Computed values

[r2SCAN+rVV10 with independent particles and HSE06's gap] Y3HgInCl12 (space group Cm): ε∞ (IPA) = 3.36, maximum theoretical power conversion efficiency (PCE) of a solar absorber layer 500 nm thick = 7.3 %, absorption coefficient at 589 nm = 0.31 per μm
[r2SCAN with independent particles and HSE06's gap] BaTeO3 (barium tellurite) (space group P2_1/m): ε∞ (IPA) = 3.77, V-number = 24.0, spread in the absorption edge across light polarizations = 0.77 eV, absorption coefficient at 589 nm = 0.00 per μm
[r2SCAN+rVV10 with independent particles and HSE06's gap] As4Se5I2 (space group R-3m): ε∞ (IPA) = 19.13, spread in the absorption edge across light polarizations = 0.20 eV, absorption coefficient at 589 nm = 41.77 per μm
[r2SCAN with independent particles and HSE06's gap] Sr2NBr (space group R-3m): ε∞ (IPA) = 4.40, V-number = 11.4, spread in the absorption edge across light polarizations = 0.00 eV, maximum theoretical power conversion efficiency (PCE) of a solar absorber layer 500 nm thick = 4.9 %, absorption coefficient at 589 nm = 0.00 per μm
[r2SCAN+rVV10 with independent particles and G0W0's gap] NbTeI (space group R3m): ε∞ (IPA) = 13.35, spread in the absorption edge across light polarizations = 0.08 eV
[r2SCAN+rVV10 with independent particles and r2SCAN+rVV10's gap] Pb2SBr2 (space group R-3m): ε∞ (IPA) = 7.37, spread in the absorption edge across light polarizations = 0.53 eV
[r2SCAN+rVV10 with independent particles and HSE06's gap] CsNbS2 (space group P6_3/mmc): ε∞ (IPA) = 11.36, spread in the absorption edge across light polarizations = 0.20 eV, maximum theoretical power conversion efficiency (PCE) of a solar absorber layer 500 nm thick = 10.1 %, absorption coefficient at 589 nm = 35.72 per μm
[r2SCAN+rVV10 with independent particles and HSE06's gap] RaBeCl4 (space group I4_1/a), gap: HSE06, wavelength: 589, thickness: 500: ε∞ (IPA) = 3.00
[r2SCAN+rVV10 with independent particles and HSE06's gap] K2ZnGeS4 (space group P4_2/nnm): ε∞ (IPA) = 4.66, spread in the absorption edge across light polarizations = 0.43 eV, maximum theoretical power conversion efficiency (PCE) of a solar absorber layer 500 nm thick = 3.0 %, absorption coefficient at 589 nm = 0.00 per μm
[an independent-particle absorption spectrum (r2SCAN, shifted to HSE06's gap)] CaBe2N2 (space group P-3m1): ε∞ (IPA) = 4.80, static birefringence Δn (IPA) = 0.108, long-wavelength refractive index (IPA) = 2.19, V-number = 26.7, spread in the absorption edge across light polarizations = 0.27 eV, computed absorption onset relative to the band gap = 1.15 eV
[r2SCAN+rVV10 with independent particles and HSE06's gap] K2Lu2HfO6 (space group C2/m), gap: HSE06, wavelength: 589, thickness: 500: ε∞ (IPA) = 3.24
[r2SCAN+rVV10 with independent particles and HSE06's gap] Na2ZnNCl (space group P4/mmm): ε∞ (IPA) = 3.66, spread in the absorption edge across light polarizations = 0.20 eV, maximum theoretical power conversion efficiency (PCE) of a solar absorber layer 500 nm thick = 0.6 %, absorption coefficient at 589 nm = 0.00 per μm
[r2SCAN+rVV10 with independent particles and HSE06's gap] Rb2AgScCl6 (space group Fm-3m): ε∞ (IPA) = 3.11, V-number = 32.8, spread in the absorption edge across light polarizations = 0.00 eV, absorption coefficient at 589 nm = 0.00 per μm
[an independent-particle absorption spectrum (r2SCAN+D4, shifted to HSE06's gap)] NbOBr2 (space group P-1): ε∞ (IPA) = 5.53, computed absorption onset relative to the band gap = 0.31 eV
[r2SCAN with independent particles and HSE06's gap] RbNbSeS2 (space group Cmc2_1), gap: HSE06, wavelength: 589, thickness: 500: ε∞ (IPA) = 7.58
[r2SCAN+rVV10 with independent particles and r2SCAN+rVV10's gap] Cs3NaO2 (space group R-3m): ε∞ (IPA) = 4.31, spread in the absorption edge across light polarizations = 0.07 eV
[r2SCAN with independent particles and optB86b-vdW's gap] SnO (tin(II) oxide) (space group P2_1/c): ε∞ (IPA) = 6.92, spread in the absorption edge across light polarizations = 0.76 eV
[r2SCAN with independent particles and HSE06's gap] CsCdScSe3 (space group Cmcm): ε∞ (IPA) = 5.60, spread in the absorption edge across light polarizations = 0.30 eV, maximum theoretical power conversion efficiency (PCE) of a solar absorber layer 500 nm thick = 7.9 %, absorption coefficient at 589 nm = 0.00 per μm
[r2SCAN+rVV10 with independent particles and r2SCAN+rVV10's gap] BiSBr (bismuth thiobromide) (space group C2/m): ε∞ (IPA) = 8.17, spread in the absorption edge across light polarizations = 0.35 eV
[r2SCAN with independent particles and r2SCAN's gap] CaCd(SeCN)4 (space group P-1), gap: own, wavelength: 589, thickness: 500: ε∞ (IPA) = 4.01
[r2SCAN with independent particles and optB86b-vdW's gap] GeAs2Te4 (space group R-3m): ε∞ (IPA) = 76.87, spread in the absorption edge across light polarizations = 0.01 eV
[r2SCAN+rVV10 with independent particles and G0W0's gap] HfGeTe4 (space group Cmc21): ε∞ (IPA) = 13.11, spread in the absorption edge across light polarizations = 0.35 eV, maximum theoretical power conversion efficiency (PCE) of a solar absorber layer 500 nm thick = 21.6 %
[r2SCAN+rVV10 with independent particles and HSE06's gap] (BrCl)2(BrF3) (space group P1): ε∞ (IPA) = 3.91, V-number = 11.0, spread in the absorption edge across light polarizations = 0.34 eV, maximum theoretical power conversion efficiency (PCE) of a solar absorber layer 500 nm thick = 2.6 %, absorption coefficient at 589 nm = 0.00 per μm
[r2SCAN with independent particles and HSE06's gap] KBaSiP2 (space group Fmmm), gap: HSE06, wavelength: 589, thickness: 50: ε∞ (IPA) = 8.23